Computed values

| Crystal | Space group | System | Functional | Result |
|---|---|---|---|---|
| V4Fe4BiAs3 | P-43m | - | SevenNet-l3i5 (machine-learned potential) | vt (polycrystal) 2.167 km s⁻¹; ΘD (elastic) 295.2 K |
| calcite-type ScBO3 | - | - | MACE-MPA-0 (machine-learned potential) | VRH shear modulus G 75.64 GPa; VRH Young's modulus 194.3 GPa; C11 323.0 GPa; C12 126.6 GPa; C13 88.26 GPa; C33 177.0 GPa |
| Remeika phase La3Co4Sn13 | - | aluminum at the tin position (12-fold site), substitution level 1/26 | r2SCAN meta-GGA | substitution energy 0.3 eV |
| Li2AlGaO4 | Pc | - | GGA-PBEsol | volume per atom 10 A^3/atom |